Crystal, System, Method, Remark, Result
face-centred cubic iridium (110) surface carrying one nitrogen adatom per surface cell, surface unit cell of area 125 Å², PBEsol + spin-orbit coupling + Boltzmann transport, the same calculation in r2SCAN missed its lab check, "diffuse scattering fraction 1 - p (0 for specular scattering) 0.557; dρ/d(1/t) per surface in the thick-film limit, averaged over transport directions 4.09 μΩ cm nm; one surface's contribution to (ρ − ρ_0)d in a thick film with current along [1-10] 3.31 μΩ cm nm; one surface's contribution to (ρ − ρ_0)d in a thick film with current along [001] 4.87 μΩ cm nm; σ_diff per defect 15.2 Å²; rise in ρd above the clean-surface value, normalised to one defect per nm² 1.11 μΩ cm nm"
fcc Rh(110) roughened by a half-monolayer strip of its own atoms between two straight steps, "terraces ~15.2 Å wide, 82 Å² lateral cell", LAK + Boltzmann transport, the same calculation in r2SCAN missed its lab check, "diffuse scattering fraction 1 - p (0 for specular scattering) 0.755; dρ/d(1/t) per surface in the thick-film limit, averaged over transport directions 4.49 μΩ cm nm; thick-film resistivity increase times thickness per surface for current along [1-10], parallel to the steps 3.23 μΩ cm nm; (ρ − ρ_bulk)·t per surface of a thick film (current along [001], ⊥ steps) 5.74 μΩ cm nm"